Computed values

Crystal	Space group	System	Method	Remark	Result
otherwise H-covered Si(001)-2×1	-	band of the antisymmetric deformation of GeH3 bonded to Sn (mixed with the antisymmetric deformation of GeH3 bonded to Si; 2 modes per cell) at the reacting site after the step Ge2H6(g) → GeH3* + GeH3* (at the two atoms of one dimer (bare Si and bare Sn)), 2.4 nm² cell	r2SCAN+rVV10	the product may have lower forms	share of the assigned vibration in the band 70 %
reaction SiCl₄* → SiCl₃* + Cl* on Ru/Si-terminated CsCl-type RuSi(110) precovered with 6.2 Cl per nm²	-	cell cross-section 0.97 nm^2	harmonic transition-state theory on rev-vdW-DF2	this method missed its lab check on clean surfaces' barriers; the search may have missed a lower arrangement of the layer; may be too fast, as any rise to the separated fragments isn't counted; DFT didn't follow the whole path	log10 of the forward rate constant in s⁻¹ at 200 °C -5.2; log10 of the forward rate constant in s⁻¹ at 300 °C -2.3; log10 of the forward rate constant in s⁻¹ at 400 °C -0.2; log10 of the probability of reaction per impinging gas molecule at 300 °C, provided the layer does not block it -15.5
interstitial O near the interface of amorphous HfO2 on amorphous Al2O3	-	0.3 Å into the amorphous Al2O3 from interface 2, bonded to 2 Al + 1 Hf at charge 0, bonded to 2 Al + 1 Hf at charge -2	TASK	one site in one model; a metastable level in HSE06; the same calculation in HSE06 missed its lab check	thermodynamic transition level ε(0/-1) relative to the valence band maximum of amorphous HfO₂ 1.54 eV
adsorbed layer of N atoms on Al-terminated Ni₂Al₃(10-11)	-	cell cross-section 1.21 nm^2	rev-vdW-DF2	-	φ (coverage 12.4 nm⁻²) 4.10 eV; mean net charge per adsorbate from Bader analysis, coverage 12.4 per nm² -2.25 e
initially bare rutile SnO2(110), after adsorbing 3.1 HBr per nm²	-	1.29 nm² cell	r2SCAN+rVV10	sensitive to the slab's thickness	broken backbonds per supercell 0
Pt(C₂H₄)F₅* fragmentation step giving PtF₅* + C₂H₄* on an Pt(111) slab	-	-	harmonic transition-state theory on RPBE//rev-vdW-DF2	-	log10 of the forward rate constant in s⁻¹ at 200 °C 1.1; log10 of the forward rate constant in s⁻¹ at 300 °C 3.6; log10 of the forward rate constant in s⁻¹ at 400 °C 5.3; log10 of the reverse rate constant in s⁻¹ at 300 °C, per site at unit coverages 3.9
c-In₂O₃	-	Sn_In–C_O complex, charge 0, spin 1/2, on the In site with 6 O at a mean 2.18 Å, about C1 symmetry, nucleus: C with 1 Sn at 2.12 Å and 3 In at 2.15 to 2.40 Å, part of the defect and with the most spin	r2SCAN on HSE06 geometries	in a test radical the isotropic part was over 25% off the all-electron value	isotropic HFCC for ¹³C 126 MHz; ¹³C anisotropic hyperfine parameter b (A∥ = a + 2b) 59.2 MHz
hexagonal BN	No. 194	hexagonal layered structure, (0001) plane sheared in [1-100], with the other stresses fully relaxed	r2SCAN+rVV10	-	stored elastic energy under 1.4% shear deformation 0.0 meV per atom; stored elastic energy under 3.5% shear deformation 0.2 meV per atom; stored elastic energy under 5.2% shear deformation 0.4 meV per atom; stored elastic energy under 6.1% shear deformation 0.6 meV per atom; stored elastic energy under 7% shear deformation 0.7 meV per atom; stored elastic energy under 8.2% shear deformation 1.0 meV per atom
ligand redistribution SiF₄(g) + SiH₂Cl₂(g) → SiHF₃(g) + SiHCl₂F(g)	-	-	r2SCAN-D4//ωB97X-D3(BJ)	not checked against measurements	activation enthalpy ΔH‡ at 298 K for the singlet pathway from isolated reactants 159.8 kJ/mol
reaction Cu(P(CH3)3)(acac)* + H* → Cu(P(CH3)3)* + Hacac* on Al-terminated θ-CuAl2(001) precovered with 16.4 H per nm²	-	1.83 nm² cell, Hacac: acetylacetone (enol), acac: acetylacetonate	harmonic transition-state theory on rev-vdW-DF2	this method missed its lab check on clean surfaces' barriers; the surface itself rearranges; a bond is so stretched that an adsorbate may be little more than its pieces; the layer rearranges into a higher form than its reference, and a lower one may exist; an adsorbed state may be short-lived; it may split as it lands; the barrier may be far too high, as the path may not begin at the reactant's lowest pose; may include a further rebuilding of the surface; only an estimate, as no saddle converged; may be too fast, as any rise to the separated fragments isn't counted	log₁₀(k_1/s⁻¹), forward step, per site with θ = 1 for each adsorbed reactant, T = 200 °C -7.1; log₁₀(k_1/s⁻¹), forward step, per site with θ = 1 for each adsorbed reactant, T = 300 °C -3.4; log₁₀(k_1/s⁻¹), forward step, per site with θ = 1 for each adsorbed reactant, T = 400 °C -0.9
tetragonal (P42/nmc) HfO2 with Ti on 12.5% of the cation sites	-	clamped to the polar phase's (001) plane at +2% biaxial strain, in its own lowest orientation, one quasi-random Hf28Ti4O64 cell	HSE06 on r2SCAN+rVV10 geometries	not checked against measurements; the tetragonal cell is distorted, and is tetragonal only on average	computed energy gap (counting any defect levels) 5.02 eV
proton attached to N at the 180° (21-30) domain boundary in wurtzite-type AlN	-	IDB* model, kink interval 2½ cells, step mechanism: kink motion, charge: +1, wall area per defect: 123 Å²	LDA on r2SCAN+rVV10 geometries	not checked against measurements	DW migration barrier, defect-free, same wall area 1.448 eV